Calculated properties

r2SCAN+rVV10 predicts that AgInSiSe4 (space group #82) has a V/N of 26.8 A^3/atom.